Calculated properties

* α-cristobalite SiO2(101) surface with 4.9 single silanol groups/nm², reaction O-SiH2(NHtBu)* + iPrOH → O-SiH2(OiPr)* + tBuNH2 (co-reactant's ligand exchange; following O-H* + SiH2(NHtBu)2 → O-SiH2(NHtBu)* + tBuNH2; the grafted Si is bonded to one O of the surface), 1.63 nm² supercell: r2SCAN+rVV10 ZPE contribution to Ea (from the adsorbed state) -0.02 eV, zero-point energy correction to the transition-state energy relative to the separated reactants 0.00 eV, zero-point correction to the adsorption energy of the unreacted molecule 0.02 eV, ΔZPVE from isolated reactants to isolated products 0.01 eV